- CuBeAs (F-43m): HSE06 theoretical least direct gap 1.98 eV
- CsBi(SeO4)2 (P-3): r²SCAN theoretical band gap 3.9 eV
- spinel Ni3O4: PBE volume 10 Å³/atom
- chalcopyrite zinc tin phosphide: PBE density 4.40 g/cm³, energy above competing phases -8 meV/atom, cohesive energy 3.02 eV/atom; vs experiment: density 4.52 g/cm³ (chalcopyrite, 298 K, X-ray)
- Tl2CoF4 (I4/mmm): r²SCAN volume 17 Å³/atom
- ZnCr2F6 (P2_1/c): r²SCAN density 4.22 g/cm³, energy above competing phases 117 meV/atom, cohesive energy 4.17 eV/atom
- Zr2Si (dizirconium silicide) (Pnma): r²SCAN (remark: the magnetic order is undecided) net moment 0.0 μB/atom
- Ac2Al2VO7Br (P4bm): r²SCAN+U theoretical band gap 2.1 eV
- ordered Mg0.5Zn0.5P2 (P2_1/c): DD-RSH-CAM with spin-orbit coupling theoretical excess of the least direct gap over the band gap by DD-RSH-CAM 0.01 eV
- Sc3Al(BO3)4 (R32): r²SCAN density 3.24 g/cm³, energy above competing phases 201 meV/atom, cohesive energy 6.72 eV/atom
- Ca4Bi2As (I4/mcm): PBE density 5.00 g/cm³, cohesive energy 3.10 eV/atom, states at Fermi level 0.55 per eV per atom
- Fe12Sn3Sb (P-6m2): r²SCAN volume 14 Å³/atom
- tetragonal CsAgCl2: HSEsol net moment 0.0 μB/atom
- NaFeF4 (P-3): r²SCAN density 3.31 g/cm³, cohesive energy 4.27 eV/atom; vs experiment: NaFeF4 (NaNbO2F2 type, P21/c): density 3.28 g/cm³ (single crystal, measured density)
- LaGeBi (Cmcm): r²SCAN energy of formation -0.8 eV/atom
- WI2Cl2 (C2/m): r²SCAN+U+rVV10 volume 31 Å³/atom
- Rb2PdS3 (C2/c): optB86b-vdW net moment 0.0 μB/atom
- PbPt2I6 (P-1): r²SCAN+rVV10 density 6.92 g/cm³, cohesive energy 2.93 eV/atom
- LiHF2 (lithium hydrogen difluoride) (R-3m): PBE net moment 0.0 μB/atom
- HfTa2V6 (I4_1/amd): PBE density 10.08 g/cm³, cohesive energy 6.16 eV/atom, states at Fermi level 2.13 per eV per atom
- BeCO3 (beryllium carbonate) (Pma2): PBE0 volume 10 Å³/atom
- chalcopyrite magnesium germanium arsenide: r²SCAN+rVV10 volume 24 Å³/atom
- Mg(OH)2·H2O (C2): r²SCAN+rVV10 volume 8 Å³/atom
- CrF3 (chromium trifluoride) (R-3c): r²SCAN density 3.87 g/cm³, energy above competing phases -206 meV/atom, cohesive energy 4.64 eV/atom; vs experiment: density 3.8 g/cm³ (288 to 298 K), cohesive energy 4.35 eV per atom (heats of formation)
- Al(OH)3 (R3c): r²SCAN density 2.70 g/cm³, energy above competing phases 25 meV/atom, cohesive energy 4.59 eV/atom; vs experiment: Al(OH)3 (P21/c): cohesive energy 716.42 kcal/mol (enthalpy of atomisation at 298.15 K); Al(OH)3 (gibbsite, P21/c): density 2.44 g/cm³
- LiBeN (P2_13): r²SCAN, from the elastic constants longitudinal sound speed of a polycrystal 10.61 km/s, shear sound speed of a polycrystal 6.52 km/s, Debye temperature from the elastic constants 1083 K
- MnCrGeO6 (Amm2): r²SCAN+U energy of formation -1.9 eV/atom
- KMnFeO4 (Pc): r²SCAN+U energy of formation -1.9 eV/atom
- hollandite-type KRu4O8: r²SCAN net moment 0.0 μB/atom
- Nb2Mo2Fe3 (P6/mmm): PBE volume 14 Å³/atom
- ReNF4 (I4): r²SCAN+rVV10 density 5.72 g/cm³, energy above competing phases -2 meV/atom, cohesive energy 4.58 eV/atom
- BaY2BeO5 (I4/mcm): r²SCAN density 6.02 g/cm³, energy above competing phases 39 meV/atom, cohesive energy 6.55 eV/atom